Simulation summary

Calculations on diffusion of interstitial Ni in GaN (path: the lowest for long-range travel within one plane, charge +2) with DFT-r2SCAN (remark: not checked against measurements) yield a migration barrier E$_{m}$ of 1.55 eV.
With HSE06 on r2SCAN geometries, we obtain for an O atom (bonded to 3 In; 3.42 Å from the defect) at an O vacancy (charge 0; the missing O was bonded to 1 In and 2 Ga; nearest metals Ga at 1.6 Å, Ga at 1.9 Å, In at 2.0 Å, Ga at 3.2 Å and In at 3.2 Å) in a-In-Ga-O (cation ratio In:Ga = 3:1) (remark: such values missed their lab check; a learned potential made the glass) a ¹⁷O NMR quadrupolar coupling parameter C_Q of 5.66 MHz.
Calculations on gaseous RuOCl4⁻ (doublet, anion of: tetrachlorooxoruthenium) with ωB97X-D3(BJ) yield a zero-point vibrational energy (ZPVE) of 0.233 eV, a lowest harmonic vibrational wavenumber of 78 cm-1 and a highest harmonic frequency of 1076 cm-1.
With r2SCAN+rVV10, we obtain for polar Pca2₁ Hf$_{0.5}$Zr$_{0.5}$O$_{2}$ containing La on 12.5% of cation sites together with compensating O-site vacancies on 3.12% of O sites (single-domain (111) epitaxial film at +2% in-plane biaxial strain, single Hf$_{14}$Zr$_{14}$La$_{4}$O$_{62}$ SQS, 1 ∥ long axis, 3 ∥ polarization defined relative to the fluorite phase) (remark: not checked against measurements; the polar phase is strongly distorted) an elastic stiffness C$_{44}$ of 67 GPa, an elastic stiffness C$_{55}$ of 51 GPa and an elastic stiffness C$_{66}$ of 66 GPa.
Calculations on SiGe (F-43m) with Ga replacing 1.56% of the Ge atoms (3.7×10²⁰ cm⁻³) (ordered alloy, periodically repeated neutral dopants, lattice constants fixed at the undoped r2SCAN values, no SOC) with TASK on r2SCAN geometries (remark: not checked against measurements) yield a zone-folding-corrected Fermi velocity ratio v$_{F}$(doped)/v$_{F}$(undoped band) of 0.99, a band-unfolding weight on the Fermi surface of 95 %, a gallium admixture in the band at the Fermi energy of 2.7 % and a wavefunction weight of the undoped band on the replaced atom at k$_{F}$ of 1.0 %.
Calculations on the reaction SiCl2(g) + H* → SiHCl2* (insertion in a surface bond) at a surface Si atom on strained Si(001)-2x1:H (+3.0% in-plane, negative for compression) (A = 2.51 nm² per surface cell) with HSE06-D3(BJ)//r2SCAN+rVV10 (remark: not checked against measurements) yield an adsorption energy before reaction (negative if bound) of -0.98 eV and an energy of reaction, from isolated reactants to product of -2.19 eV.
Calculations on Sr on Ga's site in zinc-blende GaAs [F-43m] (with the pure elements as reservoirs) with rev-vdW-DF2 with HSE06 band edges (remark: not converged with the cell's size; not checked against measurements) yield a defect formation energy E^f for a mid-gap Fermi level of 0.89 eV and a thermodynamically stable charge state at E$_{F}$ = E$_{VBM}$ + E$_{g}$/2 of -1 e.
With HSE06 on r2SCAN geometries, we obtain for an H atom (no metal; nearest O at 2.10 and 2.52 Å) with the most spin in its sphere at interstitial H (charge 0; as unbonded H; nearest metals Zn at 2.3 Å, Ga at 2.5 Å, Zn at 2.7 Å, Ga at 2.7 Å and In at 2.7 Å) in amorphous In-Ga-Zn oxide (In:Ga:Zn = 1:2:1) (remark: a learned potential made the glass; this form is never the stable one in HSE06) a local s spin magnetization inside the PAW sphere of 0.334 electrons.
With DFT-r2SCAN, we obtain for H at an interstitial site (H$_{\mathrm{i}}$) in GaP (lowest-energy structure on the migration pathway) (remark: not checked against measurements) a lowest principal value of the defect elastic dipole, q = +1, Fermi energy at the valence-band maximum (expansion positive) of 4.8 eV, a second-largest principal value of the elastic dipole tensor P$_{ij}$ at q = +1 with the Fermi level at the valence band edge (positive sign for expansion) of 4.8 eV and a P$_{max}$(q = +1, E$_{F}$ = E$_{VBM}$), largest eigenvalue of the elastic dipole tensor (positive = expansion) of 9.6 eV.
With a mean-field microkinetic model on rev-vdW-DF2 (worse than guessing on published processes), we obtain for NiAl film growth from Ni(PF$_{3}$)$_{4}$–AlH$_{3}$(N(CH$_{3}$)$_{3}$) thermal ALD cycles on NiAl(110) terminated by both aluminum and nickel (doses: 10 Pa for 2 s then 100 Pa for 10 s, with 5 s purges) (remark: this model missed its lab check; the cycles deposit an excess of the co-reactant's metal; the co-reactant alone keeps depositing its own metal) a net Al loading per cycle at T = 400 °C of 1.1e+07 atoms/nm² and a net Ni loading per cycle at T = 400 °C of 0.00 atoms/nm².
Calculations on the gas-phase dissociation SnMe2(iPr) → SnMe(iPr) + CH3 with ωB97M-V//ωB97X-D3(BJ) (remark: not checked against measurements) yield a bond dissociation energy at 0 K of 1.74 eV.
Calculations on the gas-phase reaction Ag(dmap) + H2O → Ag(OH) + Hdmap (dmap: 1-dimethylamino-2-propoxo) with CCSD(T)//PBE0-D3(BJ) (remark: not checked against measurements; the saddle lies below the separated products; the reactants first form a complex; the barrier from the reactants' complex may be much higher) yield an apparent enthalpy barrier of the single step at 298 K, relative to infinitely separated reactants of -61.9 kJ/mol.
Calculations on gaseous SiCl3(O2CH) (name: trichloro(formato)silane) with ωB97M-V without VV10//ωB97X-D3(BJ) (remark: not checked against measurements) yield an average static electronic dipole polarizability of 11.9 Å^3.
With transition-state theory on ωB97M-V//r2SCAN+rVV10, we obtain for the reaction [CH3O3S]* + MoO2Cl2 → Cl* + [CH3O3S]MoO2Cl at a full inhibitor layer of methanesulfonic acid (bound by MeSO3H + OH* → CH3SO3* + H2O; 3.4 per nm²), less one molecule per cell, on a-SiO$_{2}$ (4.1 OH/nm²) (1.45 nm² surface unit cell, gas-phase pressure of 10 Pa) (remark: not checked against measurements; one patch of a glass that a learned potential made; the slab has a lower form; with estimated vibrations) a log10 of the forward rate constant from the adsorbed state (s⁻¹) at 400 °C of 1.3.
Calculations on rutile TiO2 with 1 Al for Ti and 1 interstitial H in 16 formula units (lowest arrangement found, stress-free, space group P1, the ideal rutile cell's axes a ≤ b, single domain at 0 K and fixed strain) with r2SCAN+rVV10 with PBEsol's Born charges and ε∞ (remark: this method missed its lab check; the rutile cell can't hold a distortion that may lower it; functionals disagree over twofold along one direction; the cell is polar, so this may be a frozen ferroelectric's response; undoped rutile TiO2 comes out much too soft) yield an orientationally averaged static dielectric constant of 165, an ε$_{s}$ along a of 118, a total (electronic + ionic) dielectric constant along b of 141 and a static k value in the c direction of 236.
Calculations on gaseous SnCl2Br⁺ (singlet, cation of: bromodichlorotin) with ωB97X-D3(BJ) yield a Sn partial atomic charge (Hirshfeld) of 0.82 e, a Hirshfeld (stockholder) charge of each Cl atom of 0.03 e and a Br partial atomic charge (Hirshfeld) of 0.13 e.
Calculations on the reaction AlHI* → AlI* + H* on Al-terminated Al3Ta(110) with optB88-vdW//rev-vdW-DF2 (remark: this method puts whole depositions too far uphill; the surface itself rearranges) yield a Δ$_{r}$E for separately adsorbed species of 0.54 eV.
With ωB97M-V//ωB97X-D3(BJ), we obtain for gaseous Ga(acac) (name: (acetylacetonato)gallium) a C 2p character of the added electron's orbital in the geometry-optimised anion of 63 %, an O 2p character of the added electron's orbital in the geometry-optimised anion of 23 %, a H 1s character of the added electron's orbital in the geometry-optimised anion of 9 %, a proportion of the added electron's orbital lying outside the occupied shells of the free atoms at the optimized anion geometry of 5 % and a r.m.s. radius of the attached electron's orbital in the geometry-optimised anion of 2.1 Å.
With HSE06 on r2SCAN geometries, we obtain for an Ga atom inserted into amorphous AlN (q = +1 e, averaged over the simulation cells) (remark: not checked against measurements; a learned potential made the glass; charge or spin leaves the guest in some cells; a lower path may be missing) an energy barrier to migrate 10 Å from the most stable site of 3.70 eV.
With harmonic transition-state theory on r2SCAN+rVV10//rev-vdW-DF2, we obtain for the Langmuir–Hinshelwood step Si$_{3}$H$_{8}$* + Cl* → SiH$_{3}$SiH$_{2}$SiH$_{2}$* + HCl* on the Si-terminated (10$\bar{1}$1) plane of hexagonal-phase MoSi$_{2}$ (remark: the same calculation in rev-vdW-DF2 missed its lab check on barriers; a bond is so stretched that an adsorbate may be little more than its pieces; a lower path, on which other bonds change too, may exist) a log10 of the reverse rate constant in s⁻¹ at 300 °C, per site at unit coverages of -0.7.
Calculations on the reaction H2* + F* → HF* + H* on Si/Ti-terminated C54-TiSi2(131) (axes a < b < c) with rev-vdW-DF2 (remark: not checked against measurements) yield a Δ$_{r}$E for separately adsorbed species of 1.34 eV.
Calculations on Ge_2O≡Ge dangling bond near the Ge(001)/GeO$_{2}$ interface (0.9 Å into the Ge from interface 1, total charge 0, reaction: Ge-H → bare Ge + H in a nearby bond) with RPBE (remark: one path at one site in one model; not checked against measurements) yield an energy of the final state relative to the initial state of 1.03 eV.
Calculations on polar o-ZrO$_{2}$ with 6.25% of the cations replaced by Ti (single-domain (001) epitaxial film at 0% in-plane biaxial strain, single Zr$_{30}$Ti$_{2}$O$_{64}$ SQS, 1 ∥ long axis, 3 ∥ polarization defined relative to the fluorite phase) with r2SCAN+rVV10 (remark: not checked against measurements) yield an effective d$_{33}$ of a film clamped by its substrate, along the film normal of -6.11 pm/V.
With r2SCAN-D4//ωB97X-D3(BJ), we obtain for the gas-phase dissociative electron attachment e⁻ + WF5(NEtMe) → WF5 + NEtMe⁻ (remark: not checked against measurements) a thermochemical threshold at 0 K of 2.75 eV.